DFT results

Within r2SCAN+rVV10 shifted to the HSE06 gap, Cs2Hg3Ge2S8 (P-1) is found to have an onset of direct absorption at 1 per μm of 3.27 eV, a computed onset above band gap of 0.30 eV, an onset of direct absorption at 10 per μm of 3.67 eV, a direct absorption at 589 nm of 0.00 per μm and an efficiency of an ideal solar cell 0.5 μm thick by direct absorption of 2.3 %.
C12H8O3 (P-1) was studied in r2SCAN+rVV10, where its electron mass (at 19° from [1−11]) equals 0.85 m_e, its electron mass (at 18° from [1−1−1]) equals 4.0 m_e and its electron mass (at 3° from [110]) equals 11 m_e.
Rb2NpBr4F2 (C2/m) was studied in HSE06, where its computed band gap equals 3.2 eV.
ErTmW2N6 (C2/c) was studied in HSE06 (remark: 4f levels left out), where its computed least direct gap equals 3.46 eV, its computed band gap with spin-orbit coupling equals 3.27 eV and its computed least direct gap with spin-orbit coupling equals 3.42 eV.
Hf3NiPd2Al3 (P-62m) was studied in r2SCAN, where its mean interband ε2 from 800 to 2500 nm equals 31.
Within r2SCAN, FeRuIrGa (F-43m) is found to have a mean Bader basin volume (Fe) of 9.5 Å³, a mean Bader basin volume (Ru) of 15.5 Å³, a mean Bader basin volume (Ir) of 18.3 Å³ and a mean Bader basin volume (Ga) of 10.3 Å³.
La3Y3ScSe8 (R-3m) was studied in r2SCAN+rVV10, where its mean Bader charge (La) equals 1.57 e, its mean Bader charge (Y) equals 1.80 e, its mean Bader charge (Sc) equals 1.70 e and its mean Bader charge (Se) equals -1.47 e.
Within r2SCAN, ordered Ni3Ga0.5Al1.5 (P21/m) is found to have an electrons per atom (filled shells, Al 3p) of 2.4 and a band centre from the Fermi level (filled shells, Al 3p) of -4.51 eV.
Within r2SCAN, Rh3In4 (R-3m) is found to have a nearest neighbours (Rh–In) of 2.71 Å.
Within r2SCAN, Li2EuSiS4 (I-42m) is found to have an other spins edge below the valence band top of 2.17 eV and an other spins edge above the conduction band bottom of 0.19 eV.
LaNiGeN (P4/nmm) was studied in r2SCAN, where its log moment slope with log volume equals 1.04 and its hydrostatic bulk modulus equals 135 GPa.
Cs2Li2USe4 (C2/m) was studied in r2SCAN+rVV10, where its field gradient Vzz (Cs) equals -6.50 ×10²¹ V/m², its field gradient's asymmetry (Cs) equals 0.03, its quadrupole coupling size (Cs) equals 0.539 MHz, its highest NQR line (Cs) equals 0.115 MHz, its field gradient Vzz (Li) equals -0.044 ×10²¹ V/m² and its field gradient's asymmetry (Li) equals 0.90.
SrCaMnGaO5 (C2) was studied in r2SCAN+U, where its elastic constant (C44) equals 65.5 GPa, its elastic constant (C55) equals 67.0 GPa, its elastic constant (C66) equals 67.5 GPa, its elastic constant (C15) equals -14.1 GPa, its elastic constant (C25) equals 4.9 GPa and its elastic constant (C35) equals 10.0 GPa.
Within r2SCAN+U+rVV10, MnPdBr6 (C2/m) is found to have a hole density of states mass of 6.3 m_e, an effective density of valence states at 300 K of 4e+20 per cm³ and a distance to the next valence band of its spin of 0.02 eV.
Within r2SCAN, tetragonal gadolinium dicarbide is found to have a log moment slope with log volume of 0.03 and a hydrostatic bulk modulus of 108 GPa.
Ca2ScAu2 (P4/mbm) was studied in r2SCAN, where its electrons per atom (filled shells, Sc 3d) equals 1.9, its band centre from the Fermi level (filled shells, Sc 3d) equals -1.45 eV, its electrons per atom (filled shells, Au 5d) equals 9.8 and its band centre from the Fermi level (filled shells, Au 5d) equals -5.01 eV.